First-principles data

compound  case  functional  remark  initial-state O 1s binding-energy shift (relative to its element's mean in the defect-free film) [eV]  initial-state O 1s binding-energy shift (relative to the same atom without the defect) [eV]
a-InGaZnO₄ cooled at a rate of 3 × 10¹² K/s  O atom (bonded to 2 Ga and 1 Zn; 3.98 Å from the defect) at interstitial H (charge -1; as H on metal; nearest metals Ga at 1.7 Å, Zn at 1.9 Å, Ga at 2.4 Å, Ga at 2.6 Å and Ga at 3.2 Å)  DFT (r2SCAN)  not checked against measurements; a learned potential made the glass; usually not the lowest form at this charge; without the cell's charged background, about 0.2 eV higher per unit of positive charge; with the core hole its sign may differ  0.02  -0.09